With RPBE against the same structure relaxed again, we obtain for zinc-blende boron nitride (compare: structure) a RPBE energy relative to the lower-energy structure reported for its trial of 148 meV/atom.